First-principles data

Crystal, Symmetry, Case, Theory, Result
Sn5Ge5Si2, Pm, "aluminum substitutional on germanium (Al_Ge) (next to 2 Ge and 2 Sn), substituted fraction x = 1/10", HSE06, density of states within about 0.4 eV of the Fermi level 0.144 states/eV per atom
ZnPdRh2Sc4, R-3m, "tantalum substitutional on scandium (Ta_Sc) (next to 1 Pd, 4 Rh and 3 Zn), substituted fraction x = 1/16", HSE06, density of states within about 0.4 eV of the Fermi level 0.469 states/eV per atom
Zn3Pd2Ti, P4mm, "neutral palladium vacancy (V_Pd) (next to 4 Pd, 1 Ti and 9 Zn), supercell size: 24 atoms", r2SCAN, density of states within about 0.4 eV of the Fermi level 0.499 states/eV per atom; spin polarisation near the Fermi level 5.88 %; net spin moment of the cell 2.416 μB; largest spin moment on one atom 0.870 μB
Ni2Nb, P63/mmc, "neutral nickel vacancy (V_Ni) (site 2 of 2), supercell size: 36 atoms", rev-vdW-DF2, density of states within about 0.4 eV of the Fermi level 1.385 states/eV per atom
Cu2Ni9Nb, P4/mmm, -, r2SCAN, density of states within about 0.4 eV of the Fermi level 0.915 states/eV per atom; spin polarisation near the Fermi level -52.31 %; largest spin moment on one atom 0.690 μB
Al5Rh, I4/mcm, -, r2SCAN, density of states within about 0.4 eV of the Fermi level 0.289 states/eV per atom
L12 Fe3Ge, -, "copper substitutional on iron (Cu_Fe), substituted fraction x = 1/24", r2SCAN+rVV10, density of states within about 0.4 eV of the Fermi level 0.468 states/eV per atom; spin polarisation near the Fermi level -11.92 %; net spin moment of the cell 60.09 μB; largest spin moment on one atom 2.761 μB
Al5InBa5, P-6m2, "tin substitutional on aluminum (Sn_Al) (4-fold site), substituted fraction x = 1/15", MS-B86bl, density of states within about 0.4 eV of the Fermi level 0.614 states/eV per atom
AlIn5, Cmmm, "neutral indium vacancy (V_In) (site 1 of 3), supercell size: 36 atoms", HSE06, density of states within about 0.4 eV of the Fermi level 0.415 states/eV per atom
SrLaIr2Ga2, P-3m1, -, r2SCAN, density of states within about 0.4 eV of the Fermi level 0.559 states/eV per atom
NbTi5C3, C2/m, -, r2SCAN+SOC, density of states within about 0.4 eV of the Fermi level 0.560 states/eV per atom
Sc3NiAu2, P4/mmm, -, r2SCAN, density of states within about 0.4 eV of the Fermi level 0.703 states/eV per atom
Y3Ni7Ge4, C2/m, -, HISS, density of states within about 0.4 eV of the Fermi level 0.422 states/eV per atom
Ca8As5S, I-4, "neutral arsenic vacancy (V_As) (site 1 of 2), supercell size: 28 atoms", PBEsol, density of states within about 0.4 eV of the Fermi level 0.102 states/eV per atom
Cu3Au-type Ir3Ta, -, "zirconium substitutional on tantalum (Zr_Ta), substituted fraction x = 1/8", TM, density of states within about 0.4 eV of the Fermi level 0.423 states/eV per atom
Fe5Co, P-3m1, "Zn substituting for Co, 12.5% Zn", N12, density of states within about 0.4 eV of the Fermi level 1.488 states/eV per atom; spin polarisation near the Fermi level -43.32 %; net spin moment of the cell 110.9 μB; largest spin moment on one atom 2.530 μB